## ditungsten nitride (space group I41/amd, tetragonal), Os_i diffusion
r²SCAN results
Bader charge on Os at the saddle point: -1.01 e
μ(Os) at the transition state: 0 μB
defect relaxation volume in the saddle-point configuration: 28.4 Å^3
minimum Os-W distance at the transition state: 2.26 Å
minimum Os-N distance at the transition state: 2.67 Å

## sapphire (aluminum(III) oxide), substitutional Zn on the Al site complexed with substitutional Cl on the O site, charge +1, spin 1/2, about C1 symmetry, nucleus: O with 3 Al at 1.87 to 2.03 Å, with the most spin
r2SCAN on HSE06 geometries results
eQV_zz/h at the ¹⁷O nucleus: -10.3 MHz
net spin within the atom's Voronoi cell: 0.660 electrons

## gaseous SnH3(NCO), name: trihydrido(isocyanato)tin
binary-encounter-Bethe (BEB) theory on G0W0 levels//ωB97X-D3(BJ) results
remark: not checked against measurements
k_ion (Maxwellian electrons, kBT = 2 eV): 1.6e-16 m³/s
k_ion (Maxwellian electrons, kBT = 3 eV): 1.5e-15 m³/s
k_ion (Maxwellian electrons, kBT = 5 eV): 1.1e-14 m³/s
k_ion (Maxwellian electrons, kBT = 10 eV): 6.4e-14 m³/s

## bixbyite In2O3 (space group Ia-3), As on O's site, charge +2, spin 1/2, about C1 symmetry, nucleus: In with 4 O at 2.06 to 2.17 Å and 1 As at 2.43 Å, 2.43 Å from the atom with the most spin
DD-PBE0 on HSE06 geometries results
remark: this charge is never the stable one
NQCC of ¹¹⁵In: -181 MHz
net spin within the atom's Voronoi cell: 0.005 electrons

## the aqueous cleavage of the Ge-Si bond of GeH(OH)2-SiH3 (a cluster model of SiGe) by water (helped by NH3), 3 further explicit waters, etchant at 1 mol/L, associative path
ωB97M-V/C-PCM//B3LYP-D4 results
remark: this method missed its lab check
ΔGRC relative to isolated reactants (T = 25 °C): 15.1 kJ mol⁻¹
Gibbs energy change from the separated reactants to the first intermediate (adduct) at 25 °C: 49.8 kJ mol⁻¹
ΔG_TS2 relative to the free reactants (Ge-Si breaking, T = 25 °C): 116.2 kJ mol⁻¹
Gibbs free energy of the second intermediate (bond cleaved, new group on the central atom) relative to the separated reactants at 25 °C: 106.7 kJ mol⁻¹
free energy of the H-transfer transition state TS3 relative to the isolated reactants at 25 °C: 119.1 kJ mol⁻¹
free energy of the product complex with respect to the isolated reactants at 25 °C: -8.1 kJ mol⁻¹

## SiCl3 adsorbed on Ni-terminated δ-Ni2Si(100) (axes b < a < c) precovered with 1.9 PF3 per nm², 1.05 nm² cell
rev-vdW-DF2 results
remark: this method missed its lab check on clean surfaces
energy of formation from HCl(g), SiH4(g) and H2(g): -4.01 eV
ΔΔE_ads vs. clean surface (positive = weaker binding): -0.05 eV

## cleavage of SiH4* into SiH3* + H* on a TaSi2(10-12) slab terminated by Si and pre-covered by 7.9 CH3 per nm², 1.53 nm² cell
optB88-vdW//rev-vdW-DF2 results
remark: the same calculation in rev-vdW-DF2 missed its lab check on clean surfaces' barriers; the layer has a lower arrangement that the search missed; the surface itself rearranges; the layer rearranges into a higher form than its reference, and a lower one may exist
difference in gas-referenced transition-state energy between the covered and clean surfaces (covered − clean): 0.12 eV

## aqueous cleavage of the Si-H bond of Si(OH)-H on an edge of a ten-atom cage cut from silicon and capped with H, as on a (100) face (a cluster model of silicon) by F⁻ with NH4⁺, 3 further explicit waters, etchant at 1 mol/L, its parts already together, associative path
ωB97M-V/SMD//B3LYP-D4 results
remark: this method missed its lab check; the vibrations don't confirm a saddle
Gibbs free energy of the first transition state (Si-F bond formation) relative to the separated reactants at 25 °C: 38.5 kJ mol⁻¹

## ordered Hf0.5Zr0.5O2 (space group Pc, monoclinic), substitutional C on the O site, on the O site with 2 Hf + 2 Zr neighbours at a mean 2.19 Å, net spin 0 μB at charge +2 and 1 μB at charge +1, in a metastable form at charge +1
r²SCAN results
remark: it has rearranged away from the named sites; one charge is never the lowest (negative U); from an extrapolated curve; such barriers missed their lab check, and real ones can be far lower
classical electron trapping barrier from configuration-coordinate potential energy curves, defect charge +2 before capture: 0.00 eV
Marcus barrier for conduction-band electron capture by the +2 charge state: 0.00 eV

## one Al atom adsorbed on F-covered TiN(111) (1 ML F at the positions of the next N plane), unreacted with the surface
GGA-PBEsol results
remark: the same calculation in r2SCAN+rVV10 missed its lab check; the intact adatom is only metastable; an idealized termination
−E_ads, relative to the free atom (positive for stable adsorption): 1.25 eV

## reaction cyclo[CH(Si)CHCHCHCH]* → (Cp)* + Si* on Ni/Si-terminated NiSi(010) (axes b < a < c)
harmonic transition-state theory on RPBE//rev-vdW-DF2 results
log10 of the forward rate coefficient in s⁻¹ at 200 °C: 9.8
log10 of the forward rate coefficient in s⁻¹ at 300 °C: 10.5
log10 of the forward rate coefficient in s⁻¹ at 400 °C: 11.0
log10 kb (s⁻¹ per site, unit coverages) at 300 °C: 6.7

## InAlP2 in space group P-4m2 doped to 1.4×10²¹ cm⁻³ with C on the P sublattice (6.25% of sites), ordered alloy, periodic array of neutral dopants, at the undoped r2SCAN lattice, no spin-orbit coupling
r²SCAN results
remark: not checked against measurements
number of valence-band holes per acceptor: 1

## CHNH(ads) → CH(ads) + NH(ads) on Ni2Al3(10-11) with Al termination
harmonic transition-state theory on optB88-vdW//rev-vdW-DF2 results
remark: the same calculation in rev-vdW-DF2 missed its lab check on barriers
log10 of the forward rate coefficient in s⁻¹ at 200 °C: 0.3
log10 of the forward rate coefficient in s⁻¹ at 300 °C: 2.7
log10 of the forward rate coefficient in s⁻¹ at 400 °C: 4.4
log10 kb (s⁻¹ per site, unit coverages) at 300 °C: -9.8

## gaseous BCl2(hfac), name: dichloro(hexafluoroacetylacetonato)borane
G0W0@ωB97X-D3(BJ)//ωB97X-D3(BJ) results
remark: not checked against measurements
ionisation energy of occupied level 30, counted from the highest, degenerate levels grouped: 35.3 eV
ionisation energy of occupied level 31, counted from the highest, degenerate levels grouped: 39.2 eV

## Al(CH3)F2(ads) → AlF2(ads) + CH3(ads) on Al-terminated ZrAl3-type ZrAl3(110)
RPBE//rev-vdW-DF2 results
remark: this method puts whole depositions too far uphill
ΔEr (each adsorbed species calculated separately): 0.41 eV

## the aqueous cleavage of the Si-O bond of Si(OH)3-OH by NH3, 3 further explicit waters, etchant at 1 mol/L, associative path
ωB97M-V/C-PCM//B3LYP-D4 results
remark: this method missed its lab check
free energy of the product complex with respect to the isolated reactants at 25 °C: 85.1 kJ mol⁻¹